Computed values

- Sr2AcPaAs4 in P2/m: r2SCAN+rVV10 effective mass of holes at an angle of 15° to [101] 0.26 m_0, mh* along b 0.70 m_0, effective mass of holes at an angle of 15° to [10−1] 1.0 m_0
- C8H4Cu2IN5 in No. 15: r2SCAN+rVV10 mh* along b 6.0 m_0, effective mass of holes at an angle of 12° to [101] 44 m_0